Calculated properties

MS-PBEl gives UTcC2 in Pnma, no. 62 (remark: doubtful: it includes the strain energy of another functional's geometry) a ΔE_f of -0.13 eV per atom.
LDA predicts that Ta2Ni5 in Ibam, no. 72 (remark: doubtful: it includes the strain energy of another functional's geometry) has a ΔE_f of -0.29 eV per atom.
PBEsol predicts that Nb6InS8 in P3, no. 143 has a ΔE_f of -1.17 eV per atom.
PET-OMAD-S (machine-learned potential) predicts that InGa3Al4Sb8 in C2, no. 5 has a ΔE_f of -0.11 eV per atom.